Computed values

## MgLaYO4 [Aem2]
r²SCAN results
volume: 13.0 Å³ per atom